Within the RPA on the volume (on PBEsol's orbitals), PdFr2Br4 (P4/mmm) is found to have a RPA equilibrium volume of 42.94 Å³/atom.
FeK2IO6 (P-31c) was studied in r²SCAN, where its formation energy equals -1.23 eV atom⁻¹.
K2LiAuO2 (P4/mmm) was studied in r²SCAN+rVV10, where its average volume per atom equals 19.1 Å³/atom.
NbPtIn (F-43m) was studied in r²SCAN, where its formation energy equals -0.56 eV atom⁻¹.